According to r2SCAN+rVV10, tetragonal Bi2SnY4 (space group #122) has a ΔEf of -0.95 eV atom⁻¹.